DFT results

We ran r2SCAN + spin-orbit coupling + Boltzmann transport with a constant relaxation time on CaAuAl in Pnma, no. 62 (r2SCAN structure, axes b < a < c) (remark: the same calculation in r2SCAN missed its lab check on Hall coefficients for a constant mean free path) and found that its ordinary low-field Hall coefficient RH for B ∥ a at 295 K (negative for electrons) is 2.67 ×10⁻¹⁰ m³/C, its low-field ordinary Hall constant at 295 K for a field applied along the b direction (positive if hole-like) is -4.63 ×10⁻¹⁰ m³/C, its normal Hall coefficient at 295 K in a weak magnetic field parallel to c (negative for n-type conduction) is 2.84 ×10⁻¹⁰ m³/C and its ordinary Hall coefficient R0 in the weak-field limit at 295 K, averaged over directions (negative for electron-like carriers) is 0.293 ×10⁻¹⁰ m³/C.
We ran HISS on interstitial F in amorphous InGaZnO4 of low density (4.75 g/cm³) (at a site where it rests at charge -1 as a fluoride ion, with F bonded to Zn at 2.00 Å, Zn at 2.07 Å, Fermi level at the conduction band minimum, against ½F2) (remark: a learned potential made the glass; not checked against measurements; one site in one model) and found that its formation energy at charge -1 is -3.85 eV.
We ran r2SCAN ΔSCF on r2SCAN+rVV10 geometries on a C atom (in C7H13HfN2; bonded to H, 2 C and Hf; one of 5 alike) of the adsorbed product of the step N-Hf(C5H5)(NMe2)2* + NH3 → N-Hf(C5H5)(NH2)(NMe2)* + HNMe2 (earlier: HfCp(NMe2)3 binds at N-H and loses NMe2 as HNMe2) on β-Si3N4(0001) with 6.0 NH2 and 6.0 NH per nm² (coverage 0.67 per nm²) (remark: not checked against measurements; the product may have lower forms) and found that its shift in carbon 1s binding energy from that of carbon bonded to H, 2 C and Hf in gaseous cyclopentadienyltris(dimethylamido)hafnium is -0.93 eV, its initial-state part of the C 1s shift (relative to C bonded to H, 2 C and Hf in gaseous HfCp(NMe2)3) is -0.22 eV and its final-state (screening) part of the C 1s shift (relative to C bonded to H, 2 C and Hf in gaseous HfCp(NMe2)3) is -0.71 eV.
When a pair of neutral Ir atoms in vacuum (lowest electronic state found, classical scattering by the repulsive part of the potential, by centre-of-mass energy) is calculated with scalar-relativistic MP2 (remark: not checked against measurements; less sure, as one determinant describes the pair poorly; far from CCSD(T), as second order isn't enough), the cross section for momentum transfer at an energy of 100 eV is 5.24 Å² and the cross section for momentum transfer at an energy of 300 eV is 3.65 Å².